Computed values

crystal	space group	functional	spectral width of the indefinite-permittivity range [eV]	absorptive part ε2 of the interband dielectric function averaged from 800 to 2500 nm
Ca3Au8Sn	R3m	DFT (r2SCAN)	0.00	58
La6AuZn5	Immm, No. 71	DFT (r2SCAN)	0.00	33
Y2Zn5Al	Cmcm	DFT (r2SCAN)	0.00	40
Y5ZrIr6	Immm, No. 71	DFT (r2SCAN)	0.00	43